Computed values

With PBEsol on HSE06 geometries, we obtain for manganese incorporated on the indium sublattice (Mn_{In}) in cubic In2O3 (charge +1, spin 3/2, on the In site with 6 O at a mean 2.18 Å, about S6 symmetry, nucleus: In with 6 O at 2.11 to 2.22 Å, 3.82 Å from the atom with the most spin, mean of 6 alike) a quadrupole coupling eQVzz/h of ¹¹⁵In of -132 MHz and a net spin on the atom (in its Voronoi cell) of 0.002 electrons.

With HSE06 hybrid DFT, we obtain for rhodium incorporated on the gallium sublattice (Rh_{Ga}) in ZnGaInO4 [P2/m, #10] (Ga and Zn ordered in rows, charge +1, spin 1/2, about Cs symmetry, nucleus: In with 6 O at 2.16 to 2.23 Å, 4.98 Å from the atom with the most spin, mean of 2 alike) a quadrupole coupling eQVzz/h of ¹¹⁵In of 189 MHz, a field-gradient asymmetry η of 0.47 and a net spin on the atom (in its Voronoi cell) of 0.000 electrons.